At the r²SCAN+rVV10 level, the band of the skeletal bend at CH bonded to two C and Zr (mixed with the bend of CH bonded to two C and Zr; skeletal bend at Zr bonded to five C, two N and O; the higher in wavenumber of 2 such; 2 modes per cell) at the reacting site after the step O-SiMe3* + ZrCp(NMe2)3 → O-Zr(C5H5)(NMe2)2* + SiMe3(NMe2) (earlier: SiMe3(NMe2) binds at O-H and loses NMe2 as HNMe2) on α-cristobalite SiO₂(101) surface with 4.9 single silanol groups per nm² (computational cell 1.6 nm² in area) (remark: the product may have lower forms) shows a share of the named motion in the band of 55 %.
According to r²SCAN+rVV10, the band of the bend of NH bonded to three Hf (mixed with the twist of NH2 bonded to two Hf; bend of OH bonded to three Hf; the lower in wavenumber of 2 such; 2 modes per cell) at the reacting site after the step N-H* + HfCl4 → N-HfCl3* + HCl on aminated monoclinic HfO2(001), with 3.8 bridging NH2 and 3.8 bridging OH per nm² (1.1 nm² cell) (remark: the product may have lower forms) has a share of the named motion in the band of 43 %.
According to r²SCAN+rVV10, the band of the bend of CH bonded to two C and Hf (mixed with the C-C stretch of CH bonded to two C and Hf; antisymmetric deformation of CH3 bonded to N; the highest in wavenumber of 6 such; 2 modes per cell) at the reacting site after the step HfCp(NMe2)3 → Hf(C5H5)(NMe2)2* + NMe2* on clean Si(100)-p(2×2) with buckled dimers (computational cell 1.2 nm² in area) (remark: the product may have lower forms) has a share of the named motion in the band of 53 %.
At the r²SCAN+rVV10 level, the band of the bend of NH bonded to two Si (the lower in wavenumber of 2 such; one mode per cell) at the reacting site before the step N-HfCl(NH2)2* + NH3 → N-Hf(NH2)3* + HCl (earlier: HfCl4 binds at N-H and loses Cl as HCl, then NH3 replaces the grafted group's Cl with NH2, releasing HCl (twice)) on β-Si₃N₄(0001) with NH₂ and NH coverages of 6.0 and 6.0 nm⁻² (computational cell 1.5 nm² in area) (remark: less sure, as it couples to atoms that were held) shows a share of the named motion in the band of 46 %.